Simulation summary

Within PBEsol+U, O8Si3Ti in R-3m (50% unlike-species pairs, R-3m ordering) (remark: doubtful: it includes the strain energy of another functional's geometry) is found to have an energy relative to the R3m order with 50% unlike pairs of 0.177 meV/atom.